{"compound": "Na₅LiS₆", "space_group": "No. 38", "system": "P = 2 GPa", "method": "r2SCAN meta-GGA", "calculated minimum direct energy gap [eV]": 1.992}
{"compound": "In2GaP3", "space_group": "Imm2", "system": "+6.75% shear strain between [010] and [001]", "method": "PBE+D3", "calculated minimum direct energy gap [eV]": 0.580}
{"compound": "Ga₂S₂Te", "space_group": "No. 109", "method": "DFT-LDA", "calculated minimum direct energy gap [eV]": 2.032}
{"compound": "Al₂PAs", "space_group": "No. 160", "system": "+2.4% (0001) biaxial strain", "method": "HSE06@PBE", "calculated minimum direct energy gap [eV]": 2.528}